First-principles data

compound	symmetry	system	theory	lowest optical phonon at the zone centre (negative if imaginary) [cm⁻¹]
WMoPd4	P4/mmm	-	DFT-PBEsol	68.07
AgSbS	Pmn21	-	DFT-PBEsol	34.37
Cd4Zn2Al	I4/mmm	-	DFT-PBEsol	-50.50
BSe (boron monoselenide)	R-3m	at 1 GPa	r2SCAN+D3(BJ)	133.7